1. zinc-blende indium monophosphide, complex of the In vacancy and Sn on the In site, charge -2: r2SCAN P Bader charge (one atom, 1.2 Å from the defect center) -0.64 e, 2-atom average of the P net atomic charge (Bader) at 3.0 Å from the defect center -0.66 e, 2-atom average of the P net atomic charge (Bader) at 3.3 Å from the defect center -0.84 e, 2-atom average of the In net atomic charge (Bader) at 3.4 Å from the defect center 0.80 e, 2-atom average of the In net atomic charge (Bader) at 3.6 Å from the defect center 0.79 e, P Bader charge (one atom, 4.0 Å from the defect center) -0.67 e
2. orthorhombic titanium monosilicide [Pnma, no. 62], interstitial P atom, most stable site, P next to 4 Ti and 4 Si: r2SCAN q_Bader(P) -1.60 e, phosphorus atomic volume V from Bader partitioning 16.0 Å3
3. P-for-Ru substitution in amorphous Ru72B28, mean over sites: r2SCAN (remark: a learned potential made the glass) net atomic charge of P from Bader analysis -0.14 e, volume enclosed by the zero-flux surfaces around P 12.4 Å3, P magnetic moment 0 μ_B, distance between P and the closest atom 2.29 Å
4. HfSiO4 [I41/amd], P on Si's site next to interstitial H, charge -2, atom: P with 3 O at 1.57 to 1.60 Å and 1 Si at 2.30 Å, part of the defect: r2SCAN ground-state partial charge on phosphorus from Bader analysis 2.28 e
5. tetragonal TiAlN2 [I41/amd, no. 141], interstitial P atom, another low site, P takes a site of N and pushes that atom out, P next to 3 Al and 3 Ti and 2 N, host N displaced off the lattice sites, 0.08 Å from the nearest ideal N site: r2SCAN q_Bader(P) -1.89 e, phosphorus atomic volume V from Bader partitioning 17.8 Å3
6. 3C-gallium monophosphide, complex of an interstitial H atom and Cd on the Ga site, charge 0: r2SCAN P Bader charge (one atom, 2.4 Å from the defect center) -0.06 e, 3-atom average of the P net atomic charge (Bader) at 2.7 Å from the defect center -0.81 e, 3-atom average of the Ga net atomic charge (Bader) at 3.7 Å from the defect center 0.80 e, 5-atom average of the Ga net atomic charge (Bader) at 3.9 Å from the defect center 0.80 e, 3-atom average of the Ga net atomic charge (Bader) at 4.2 Å from the defect center 0.79 e
7. cubic platinum dialuminide [Fm-3m, no. 225], P bound to the Pt vacancy, P next to 8 Al: r2SCAN q_Bader(P) -2.57 e, phosphorus atomic volume V from Bader partitioning 30.4 Å3
8. Rh [Fm-3m], cleavage through a sheet of P on Rh sites in the (111) plane, 4.0 P per nm² or 1 per 4 primitive cells of the plane, neutral cell, cut between atomic planes 2.19 Å apart, with P on the relaxed surface after cleaving: r2SCAN q_Bader(P) 0.01 e, minimum P-Rh distance 2.335 Å, z(P) − z(topmost host atom) -0.18 Å
9. cubic germanium [Fd-3m, no. 227], (111) cleavage with P replacing Ge atoms at the fracture plane, 1.79 P per nm² or 1 per 4 primitive cells of the plane, neutral cell, cut between atomic planes 2.46 Å apart, with P on the relaxed surface after cleaving: r2SCAN q_Bader(P) -0.53 e, minimum P-Ge distance 2.404 Å, z(P) − z(topmost host atom) -0.42 Å, local magnetic moment on P 0.00 μ_B